DFT-PBE gives Li<sub>4</sub>AgF<sub>5</sub> (R-3m) (biaxial ε<sub>∥</sub> = +2%, (0001) plane) a conduction-band effective mass of 1.53 m0.
PET-MAD-S 1.6 (machine-learned potential) gives KAgBr<sub>2</sub> (P-3m1) a shear modulus (VRH average) of 8.56 GPa, an E<sub>VRH</sub> of 23.17 GPa, a C<sub>11</sub> of 38.42 GPa, a C<sub>12</sub> of 20.30 GPa, a C<sub>13</sub> of 18.40 GPa and a C<sub>33</sub> of 44.83 GPa.
r2SCAN+SOC predicts that half-Heusler VRuSb (F-43m) has a bulk modulus B<sub>0</sub> of 176 GPa.
WC gives a two-dimensional crystal of MoSeTe (under an in-plane biaxial strain of +1.5%) (remark: doubtful) a D(E) averaged from about 0.2 eV below to about 0.2 eV above E<sub>F</sub> of 0.218 states/eV per atom.
PBE+D3(BJ) predicts that Al<sub>8</sub>Te<sub>2</sub>Se<sub>5</sub>S (Pm) (under uniaxial strain of +3% in the [100] direction) has a direction-averaged hole mass m<sub>h</sub> (harmonic mean) of 0.381 m0, a strain energy E<sub>s</sub> of 5.409 meV atom⁻¹ and a uniaxial normal stress (compression negative) of 2.269 GPa.
DFT (LDA) gives FeNiB<sub>2</sub> (Amm2) (under uniaxial strain of +2.4% in the [010] direction) a D(E) averaged from about 0.2 eV below to about 0.2 eV above E<sub>F</sub> of 0.557 states/eV per atom, a mean Fermi speed of 2.190 10⁵ m/s, a maximum local spin moment of 0.514 Bohr magnetons, a strain energy E<sub>s</sub> of 3.272 meV atom⁻¹ and a uniaxial normal stress (compression negative) of 5.326 GPa.
DFT-PBE predicts that GaBP<sub>2</sub> (R3m) has a S-wave velocity of the polycrystalline material of 4.604 km s⁻¹ and a Θ<sub>D</sub> (elastic) of 599.2 K.
PET-MAD-S 1.6 (machine-learned potential) predicts that ZrAlB4 (Pmmm) (+2% biaxial strain in the (001) plane) has a strain energy E<sub>s</sub> of 9.005 meV atom⁻¹ and a mean in-plane stress (negative in compression) of 7.377 GPa.